Simulation summary

Calculations on an O vacancy near the interface of SiO2 on the polar faces of Al0.25Ga0.75N (3.6 Å into the amorphous SiO2 from interface 1, the metal face, (0001), of Al0.25Ga0.75N against SiO2, at a site bonded to 2 Si) with DFT (r2SCAN) (remark: one site in one model; the same calculation in HSE06 missed its lab check) yield an ε(+2/+1) − E$_{VBM}$, Al$_{0.25}$Ga$_{0.75}$N of 1.88 eV and an ε(+1/0) − E$_{VBM}$, Al$_{0.25}$Ga$_{0.75}$N of 2.45 eV.

With TASK, we obtain for the nitrogen-vacancy–fluorine complex near the interface of Si$_{3}$N$_{4}$-capped polar Al$_{0.25}$Ga$_{0.75}$N (in the Al$_{0.25}$Ga$_{0.75}$N layer, 3.9 Å from its metal-polar (0001) boundary with Si$_{3}$N$_{4}$ (interface 1)) (remark: one site in one model; the same calculation in HSE06 missed its lab check) an ε(+2/0) − E$_{VBM}$, Al$_{0.25}$Ga$_{0.75}$N of 2.39 eV.